Calculated properties

Within PET-OMat-S (machine-learned potential), W$_{2}$SrBaO$_{8}$ in I-4, #82 (ε$_{biax}$ = +2.25% in the (001) plane) is found to have a volume of 16.9 Å³ per atom. Ti$_{4}$ZrHfN$_{6}$ in C2/m, #12 was studied in r2SCAN meta-GGA, where its volume equals 10.3 Å³ per atom.